Computed values

Measurements on NiO (Fm-3m) find a band gap of 3.7 eV (rock salt). HSE predicts that cubic NiO has a calculated energy gap of 4.58 eV.
r²SCAN gives tetragonal Zr$_3$Ge in P4$_2$/n a formation energy per atom of -0.60 eV atom⁻¹.
r2SCAN+U gives NiAl2GeO6 in R3 (remark: the magnetic order is undecided) a highest magnetic moment on any atom of 1.68 μ_B, a μ_0M_s of 0.26 T and a lowest energy among non-FM spin configurations, referenced to FM of 0.0 meV per magnetic atom.
Measurements on Bi2O3 (monoclinic, P21/c) find a formation enthalpy of -574 kJ/mol (298 K). r²SCAN gives Bi2O3 in I213 a formation energy per atom of -1.03 eV atom⁻¹.
GGA-PBEsol predicts that the monoclinic PrH$_3$ (11-1) surface in C2/m has a surface energy of 0.71 J/m^2.
r2SCAN+rVV10 gives monoclinic Sc$_2$SbTe$_3$ in Cm a formation energy per atom of -1.18 eV atom⁻¹.
PET-MAD, harmonic, on a structure that the potential relaxed and DFT didn't gives monoclinic Mg$_3$La$_2$N$_4$ in P2$_1$/m a wavenumber of the lowest-lying q = 0 optical phonon computed with an ML potential (negative for an unstable mode) of 74 cm-1, an ω$_{max}$(Γ) (MLIP, no LO-TO splitting) of 660 cm-1, a lowest phonon frequency at cell-doubling wavevectors from a machine-learning potential (negative if imaginary) of 51 cm-1, a most negative phonon frequency (MLIP, 0 if no imaginary modes) of 0 cm-1, a phonon ω$_{max}$ (MLIP) of 662 cm-1 and an average phonon frequency from a machine-learning interatomic potential of 311 cm-1.
r²SCAN predicts that hexagonal FeHf$_6$Te$_2$ in P-62m has a shear modulus μ of 69 GPa and an elastic modulus (E) of 176 GPa.
r²SCAN predicts that the monoclinic Ni$_2$Y$_5$ (11-1) surface in C2/c (no spin) has a surface energy of 1.14 J/m^2.
the learned potential PET-MAD, at its own relaxed structure and not DFT's predicts that orthorhombic Ba$_2$C$_3$ in Immm has an equilibrium volume predicted by a machine-learned interatomic potential of 23.10 Å³/atom, a formation energy ΔE$_f$ with structures relaxed and evaluated by a machine-learned interatomic potential of -0.171 eV atom⁻¹ and an energy relative to competing phases from a machine-learning potential at its own optimized geometries of -60 meV/atom.
r²SCAN predicts that RbNdTa2O6 in P4/mmm has a density of 6.90 g/cm3, an energy relative to competing phases of 158 meV/atom and a DOS(E$_F$) of 0.19 per eV per atom.
r²SCAN gives orthorhombic Al$_6$Co$_5$Mn in Cmmm an atomic volume of 11.7 Å³/atom.
r2SCAN+U predicts that orthorhombic V$_3$AuO$_6$ in Cmc2$_1$ has a formation energy per atom of -2.18 eV atom⁻¹.
r²SCAN predicts that HgIn2GeAs4 in No. 31 has a formation energy per atom of -0.18 eV atom⁻¹.
the RPA on the volume (on r2SCAN's orbitals) predicts that triclinic B$_{28}$C$_3$ in P1 has an equilibrium volume V$_0$ within the random phase approximation (RPA) of 7.21 Å³/atom.
r2SCAN+rVV10 predicts that YZrAsS5 in P21 has a density of 4.25 g/cm3 and an energy relative to competing phases of 58 meV/atom.
r²SCAN predicts that KNa13LaTcSi4O20 in I-4 has a density of 3.14 g/cm3 and an E$_{coh}$ of 4.84 eV atom⁻¹.
r²SCAN predicts that orthorhombic BiMn$_2$Te in Pnma has a bulk elastic modulus of 40 GPa.
r²SCAN predicts that hexagonal Sc$_2$FeCuO$_5$ in P-6m2 has a net magnetic moment μ of 0.00 Bohr magnetons per atom.
r²SCAN predicts that NiCuSi2 in P-3m1 has an atomic volume of 12.2 Å³/atom.
r2SCAN+U gives beta-FeKSiO$_4$ an atomic volume of 15.4 Å³/atom.
r²SCAN predicts that tetragonal Ti$_2$YLa$_2$N$_6$ in I4/mmm has an atomic volume of 13.9 Å³/atom.
r²SCAN gives the tetragonal CuCoFe$_2$ (001) surface in P4/mmm a surface energy of 2.15 J/m^2.
r2SCAN+U predicts that TiNb2O4 in P1 has a formation energy per atom of -2.69 eV atom⁻¹.